Simulation summary

amorphous SiO2 with 4.1 OH per nm², reaction O-H* + Ru(EtCp)(NC4H4) → O-Ru(EtCp)* + pyrrole (Ru(EtCp)(NC4H4) = (ethylcyclopentadienyl)(pyrrolyl)ruthenium) at a full inhibitor layer of bis(dimethylamino)dimethylsilane (bound by SiMe2(NMe2)2 + H* → SiC4H12N* + C2H7N; 2.1 per nm²), less one molecule per cell,, 1.45 nm² cell, gas at 10 Pa by transition-state theory on r²SCAN+rVV10 (remark: not checked against measurements; one patch of a glass that a learned potential made; the reference layer relaxed to a lower form; the slab has a lower form; with estimated vibrations) → E_A (Arrhenius) for volatile product desorption at 250 °C 1.04 eV, log10 of the attempt frequency for desorption of the volatile product in s⁻¹ at 250 °C 17.7, common logarithm of k_des in s⁻¹ for the volatile product at 250 °C 7.6
β-Si3N4(0001) with 6.0 OH and 6.0 NH per nm², carrying the product of Ru(dmbd)(CO)3 → Ru(dmbd)(CO)2* + CO, reaction Ru(dmbd)(CO)2* + H2 → Ru(dmbd)(CO)2(H2) (which leaves the surface), 1.50 nm² supercell, gas pressure 10 Pa by transition-state theory on HSE06-D3(BJ)//r²SCAN+rVV10 (remark: not checked against measurements; the slab has a lower form) → E_A (Arrhenius) for volatile product desorption at 250 °C 0.48 eV, common logarithm of k_des in s⁻¹ for the volatile product at 250 °C 12.8
amorphous HfO2 surface with an OH density of 6.7 nm⁻², reaction O-H* + HfI4 → O-HfI3* + HI at a full inhibitor layer of bis(dimethylamino)dimethylsilane (bound by SiMe2(NMe2)2 + H* → SiC4H12N* + C2H7N; 1.7 per nm²), 1.19 nm² supercell, gas pressure 10 Pa by transition-state theory on HSE06-D3(BJ)//r²SCAN+rVV10 (remark: not checked against measurements; includes a rearrangement of the surface; one patch of a glass that a learned potential made; other bonds change too; with estimated vibrations) → E_A (Arrhenius) for volatile product desorption at 250 °C 0.49 eV, common logarithm of k_des in s⁻¹ for the volatile product at 250 °C 10.8